Within r2SCAN+rVV10, orthorhombic Pca2₁ HfO$_2$ ((101) epitaxial film, in-plane biaxial strain +3%) is found to have an average transverse effective charge Z*$_T$ of Hf of 5.21 e and an average transverse effective charge Z*$_T$ of O of -2.60 e.